Simulation summary

compound	space group	system	method	result
FeVO3	R-3, No. 148	start: HSE06	spin-polarised G₀W₀@HSE06 (with r2SCAN+U's spin-orbit coupling added)	band gap by G0W0 from HSE06 with spin-orbit coupling 1.66 eV; splitting of the conduction edge between the spins by G0W0 from HSE06 with spin-orbit coupling 1.90 eV; margin from the conduction edge up to the lowest empty d level by G0W0 from HSE06 with spin-orbit coupling 0.00 eV
Ca5Zr3Ge7TeO28	Pm, No. 6	NM calculation	r2SCAN	calculated band gap 3.37 eV
bismuth oxyselenide	I4/mmm, No. 139	-	AFQMC on cohesion (against r2SCAN)	correction by AFQMC to the cohesive energy 0.13 eV per atom
HfNbMn3Fe	P63mc	-	r2SCAN	largest atomic moment 2.52 μB; magnetisation 0.00 T; size of the spin polarisation at Fermi level 0.00 %